Computed values

amorphous indium gallium oxide with an atomic In:Ga ratio of 1:1, O atom (bonded to 2 In and 1 Ga at 1.80 to 2.22 Å), quenched structure 1, no defects / HSE06 on r²SCAN geometries (remark: such values missed their lab check; a learned potential made the glass) / ¹⁷O QCC (C_Q) 3.96 MHz
amorphous oxide with a metal composition of In:Ga:Zn = 2:2:1, O atom (bonded to 1 In and 2 Zn; 3.67 Å from the defect) at interstitial H (charge +1; as a hydroxyl; nearest metals Ga at 2.4 Å, Ga at 2.4 Å, In at 2.9 Å, In at 3.1 Å and Ga at 3.1 Å) / HSE06 on r²SCAN geometries (remark: such values missed their lab check; a learned potential made the glass) / ¹⁷O QCC (C_Q) 5.57 MHz
amorphous oxide with a metal composition of In:Ga:Zn = 2:1:1, O atom (bonded to 3 In and 1 Ga at 1.93 to 2.44 Å), quenched structure 4, no defects / r2SCAN (remark: such values missed their lab check; a learned potential made the glass) / ¹⁷O QCC (C_Q) -1.79 MHz / ηQ 0.73
amorphous oxide with a metal composition of In:Ga:Zn = 3:1:2, O atom (bonded to 1 In and 3 Zn at 1.94 to 2.13 Å), quenched structure 4, no defects / HSE06 on r²SCAN geometries (remark: such values missed their lab check; a learned potential made the glass) / ¹⁷O QCC (C_Q) -1.87 MHz
amorphous In-Ga oxide (In:Ga = 3:1), O atom (bonded to 3 In; 3.76 Å from the defect) at an O vacancy holding one H (charge +1; as H on metal; the missing O was bonded to 4 In; nearest metals In at 2.1 Å, In at 2.2 Å, In at 2.3 Å, In at 3.0 Å and Ga at 3.3 Å) / HSE06 on r²SCAN geometries (remark: such values missed their lab check; a learned potential made the glass) / ¹⁷O QCC (C_Q) 3.78 MHz
underdense amorphous InGaZnO4 of density 4.75 g/cm³, O atom (bonded to 1 In, 1 Ga and 1 Zn at 1.85 to 2.12 Å), quenched structure 1, no defects / HSE06 on r²SCAN geometries (remark: such values missed their lab check; a learned potential made the glass) / ¹⁷O QCC (C_Q) 3.76 MHz
amorphous oxide with a metal composition of In:Ga:Zn = 1:1:2, O atom (bonded to 1 In and 2 Ga at 1.82 to 2.27 Å), quenched structure 5, no defects / r2SCAN (remark: such values missed their lab check; a learned potential made the glass) / ¹⁷O QCC (C_Q) 4.01 MHz / ηQ 0.39
amorphous indium gallium oxide with an atomic In:Ga ratio of 2:1, O atom (bonded to 2 In and 1 Ga at 1.85 to 2.15 Å) (the higher in coupling of 2 such), quenched structure 2, no defects / HSE06 on r²SCAN geometries (remark: such values missed their lab check; a learned potential made the glass) / ¹⁷O QCC (C_Q) 6.13 MHz